## TlAc2AgS4 (Cmcm)
r²SCAN+rVV10 results
mean Bader basin volume (Tl): 32.5 Å³
mean Bader basin volume (Ag): 20.8 Å³
mean Bader basin volume (Ac): 24.5 Å³
mean Bader basin volume (S): 31.8 Å³

## MnTl3Br5 (I4/mcm, no. 140)
r²SCAN+U+rVV10 results
electron mass (in the ab plane): 0.93 m_e
electron mass (along c): 4.4 m_e

## BiNiTe (P3m1)
r²SCAN+rVV10 results
absorption of a small sphere in water (400 to 700 nm): 16 μm²/μm³
absorption of a small sphere in water (700 to 1350 nm): 4.9 μm²/μm³

## SnSiP (Cmcm, no. 63)
r²SCAN+rVV10 results
volume: 22.7 Å³/atom

## Fe5Ta (F-43m, no. 216)
r²SCAN results
sizes of spin moments (with spin-orbit coupling, Ta): 0.66 μB
net spin moment (with spin-orbit coupling): 11.64 μB per formula unit

## NiEuSrO2Br2 (I4mm, no. 107)
r²SCAN+U results
elastic constant (C11): 137 GPa
elastic constant (C12): 59.3 GPa
elastic constant (C13): 21.9 GPa
elastic constant (C33): 22.4 GPa
elastic constant (C44): 24.1 GPa
elastic constant (C66): 64.3 GPa

## ZnCuAg2F6 (P2_1/c, no. 14)
r²SCAN results
distance to the next valence band of its spin: 0.01 eV

## RuCo2ZrB (P4/mmm, no. 123)
r²SCAN results
volume: 12.4 Å³/atom

## SnMgSb2 (I-42d, no. 122)
r²SCAN+rVV10 results
distance to the next valence band: 0.01 eV

## ThAgLiTe3 (Cmcm, no. 63)
r²SCAN+rVV10 results
volume: 30.1 Å³/atom

## ReThI (R-3m, no. 166)
r²SCAN+rVV10 results
colour CIELAB (L*): 68
colour CIELAB (a*): -3
colour CIELAB (b*): 7
colour CIELAB (C*): 8

## VLi6Cl8 Suzuki phase
GW (G0W0@r²SCAN) results
calculated band gap: 5.07 eV

## BaIr2GeB (I4mm)
r²SCAN results
shear modulus: 57.6 GPa
Young's modulus: 143 GPa
Poisson ratio: 0.24
density: 10.3 g/cm³
hydrostatic bulk modulus: 83.6 GPa
universal anisotropy index: 1.2

## HgGaSeBr (P3m1)
HSE results
calculated least direct gap: 2.38 eV
calculated band gap with spin-orbit coupling: 1.54 eV
calculated least direct gap with spin-orbit coupling: 2.36 eV

## PtCs2Sb2 (Cmcm, no. 63)
r²SCAN+rVV10 results
mean electron mass: 0.61 m_e

## Pd2CoRb2S4 (Fmmm, no. 69)
r²SCAN+rVV10 results
electrons per atom (filled shells, Rb 4p): 6.0
band centre from the valence band top (filled shells, Rb 4p): -11.59 eV
electrons per atom (filled shells, Co 3d): 7.7
band centre from the valence band top (filled shells, Co 3d): -1.91 eV
electrons per atom (filled shells, Pd 4d): 8.9
band centre from the valence band top (filled shells, Pd 4d): -3.21 eV

## Au2PtCa4 (R-3m, no. 166)
r²SCAN results
volume: 25.8 Å³/atom

## GaAu5Mg2 (I4/mmm, no. 139)
r²SCAN results
states at the Fermi level: 0.26 per eV per atom

## SnAlNb6 (Amm2, no. 38)
r²SCAN results
unscreened plasma energy of free electrons: 2.88 eV
least unscreened plasma energy over polarisations: 2.28 eV
lowest plasmon: 19.65 eV
plasmonic quality −ε1/ε2 at 633 nm: 0.00
sunlight absorbed by an opaque piece: 40 %
daylight through a 10 nm film: 19 %

## AlCo6Y12 (Im-3, no. 204)
r²SCAN results
electrons outside the atoms per formula unit: 1.34

## Cs8Fe2O7 (P21/c)
r²SCAN+U shifted to the HSE06 gap results
onset of direct absorption at 1 per μm: 3.23 eV
calculated onset above band gap: 0.21 eV
onset of direct absorption at 10 per μm: 4.20 eV
direct absorption at 589 nm: 0.00 per μm
efficiency of an ideal solar cell 0.5 μm thick by direct absorption: 2.5 %

## Zn2MgSc2 (P4/mbm, no. 127)
r²SCAN results
quadrupole coupling size (Mg): 5.22 MHz
highest NQR line (Mg): 1.57 MHz
field gradient Vzz (Zn): -2.19 ×10²¹ V/m²
field gradient's asymmetry (Zn): 0.10
quadrupole coupling size (Zn): 6.45 MHz
highest NQR line (Zn): 1.93 MHz

## TiBaCsF6 (Imma, no. 74)
r²SCAN+U results
mean Bader charge (Cs): 0.94 e
mean Bader charge (Ba): 1.73 e
mean Bader charge (Ti): 2.19 e
mean Bader charge (F): -0.81 e

## YbTc2O8 (P-3m1)
r²SCAN+rVV10 results
sizes of spin moments (with spin-orbit coupling, Yb): 0.27 μB

## ZnP4O11 (P2_1/c, no. 14)
r²SCAN results
electrons per atom (filled shells, Zn 3d): 10
band centre from the valence band top (filled shells, Zn 3d): -2.76 eV
electrons per atom (filled shells, P 3p): 1.1
band centre from the valence band top (filled shells, P 3p): -6.00 eV
electrons per atom (filled shells, O 2p): 4.9
band centre from the valence band top (filled shells, O 2p): -3.18 eV

## Ag4RuY5 (P4/mmm, no. 123)
r²SCAN results
field gradient Vzz (Ru): 1.40 ×10²¹ V/m²
field gradient's asymmetry (Ru): 0.00
quadrupole coupling size (Ru): 15.6 MHz
highest NQR line (Ru): 4.67 MHz

## RbTeSe (C2, no. 5)
r²SCAN+rVV10 results
hole mass (along a): 1.2 m_e
hole mass (along b): 2.3 m_e
hole mass (normal to the ab plane): 12 m_e

## Nb5Te8 (P312, no. 149)
r²SCAN+rVV10 results
states at the Fermi level per eV per atom of its element (Nb 4d): 0.59
states at the Fermi level per eV per atom of its element (Te 5s): 0.008
states at the Fermi level per eV per atom of its element (Te 5p): 0.11

## CuY3Se2 (C2/m, no. 12)
r²SCAN results
unscreened plasma energy of free electrons: 2.21 eV
least unscreened plasma energy over polarisations: 1.89 eV
lowest plasmon: 15.13 eV
plasmonic quality −ε1/ε2 at 633 nm: 0.06
sunlight absorbed by an opaque piece: 54 %
daylight through a 10 nm film: 56 %

## CuNiMg (Imma, no. 74)
r²SCAN results
interband ε2 (0.5 eV): 85
interband ε2 (0.75 eV): 45
interband ε2 (1 eV): 31
interband ε2 (1.25 eV): 30
interband ε2 (1.5 eV): 25
interband ε2 (2 eV): 17

## Cr2W (Fd-3m, no. 227)
r²SCAN results
bulk modulus: 296 GPa

## Li4FeNbTe2O12 (P1)
r²SCAN+U results
mean Bader basin volume (Li): 3.0 Å³
mean Bader basin volume (Fe): 7.6 Å³
mean Bader basin volume (Nb): 8.9 Å³
mean Bader basin volume (Te): 8.3 Å³
mean Bader basin volume (O): 13.2 Å³